[DFT (PBEsol)] KMgP (P4/nmm), neutral Mg vacancy, 24-atom cell (remark: doubtful: the moment doesn't fit the electron count, so bands are partly filled on this k-mesh): total magnetization of the cell = 1.111 μB, maximum spin magnetic moment on a single atom = 0.159 μB
[DFT (PBE)] CsCaH3 (R-3m), point defect Vac_H^{0}, (111) biaxial strain ε = -1% (indexed on the ordered crystal's axes), 45 atoms per cell: total magnetization of the cell = 0.999 μB, maximum spin magnetic moment on a single atom = 0.051 μB
[DFT (PBEsol)] Ba2ZrSnO6 (P4/mmm), N substituting for O (next to 2 Sn), 16.7% N: total magnetization of the cell = 1 μB, maximum spin magnetic moment on a single atom = 0.546 μB
[optB88-vdW] FeSbO4 (Cmmm), point defect Vac_Sb^{0}, supercell of 24 atoms (remark: doubtful): total magnetization of the cell = 0.024 μB, maximum spin magnetic moment on a single atom = 2.762 μB
[DFT (r2SCAN)] PaBr4 (I41/amd), point defect Vac_Pa^{0}, supercell of 30 atoms: total magnetization of the cell = 1 μB, maximum spin magnetic moment on a single atom = 0.740 μB
[DFT (r2SCAN)] BaHfS3 (I4/mcm), neutral S vacancy (6-fold site), 30-atom cell (remark: doubtful: the moment doesn't fit the electron count, so bands are partly filled on this k-mesh): total magnetization of the cell = 0.964 μB, maximum spin magnetic moment on a single atom = 0.108 μB
[revTPSS] Si2GeSn (P-4m2), point defect Mg_Sn, biaxial ε_∥ = +2% on (001), 25% Mg (remark: doubtful): total magnetization of the cell = 0.106 μB, maximum spin magnetic moment on a single atom = 0.008 μB
[DFT (PBE)] GaAl5AsP5 (Pmm2), point defect Al_P^{0} (next to 2 Al and 2 Ga), supercell of 24 atoms (remark: doubtful: the moment doesn't fit the electron count, so bands are partly filled on this k-mesh): total magnetization of the cell = 0.560 μB, maximum spin magnetic moment on a single atom = 0.045 μB
[DFT (LDA)] MoSSe (P-6m2), point defect Vac_Mo^{0} (next to 6 S), supercell of 24 atoms (remark: doubtful: the moment doesn't fit the electron count, so bands are partly filled on this k-mesh): total magnetization of the cell = 1.825 μB, maximum spin magnetic moment on a single atom = 0.254 μB
[DFT (LDA)] rock-salt LiH, point defect Vac_H^{0}, supercell of 54 atoms: total magnetization of the cell = 1 μB, maximum spin magnetic moment on a single atom = 0.089 μB
[PBE+D4] ZnSiN2 (R3m), point defect C_N (next to 1 Si), ε_biaxial = -1.2%, strain plane (0001) in the ordered-cell basis, C doping level 12.5% (remark: doubtful): total magnetization of the cell = 0.424 μB, maximum spin magnetic moment on a single atom = 0.209 μB
[PW91] Si7Ge (P-43m), point defect As_Ge, site fraction 1/4 (remark: doubtful): total magnetization of the cell = 0.347 μB, maximum spin magnetic moment on a single atom = 0.009 μB
[r2SCAN+D3(BJ)-ATM] theta-Al2O3, point defect Vac_Al^{0} (6-fold site), supercell of 30 atoms: total magnetization of the cell = 3 μB, maximum spin magnetic moment on a single atom = 0.523 μB
[DFT (PBEsol)] Ta2NbVO10 (Pm), point defect N_O (site 2 of 10), 5% N-doped: total magnetization of the cell = 1 μB, maximum spin magnetic moment on a single atom = 0.741 μB
[DFT (PBEsol)] Cd4S2SeTe (R3m), point defect Vac_Cd^{0} (next to 1 S and 3 Se), supercell of 32 atoms (remark: doubtful): total magnetization of the cell = 0.103 μB, maximum spin magnetic moment on a single atom = 0.024 μB
[DFT (PBE)] WO3 (P4/nmm), P substituting for O (next to 1 W), 1 in 24 (remark: doubtful: the moment doesn't fit the electron count, so bands are partly filled on this k-mesh): total magnetization of the cell = 1.222 μB, maximum spin magnetic moment on a single atom = 0.401 μB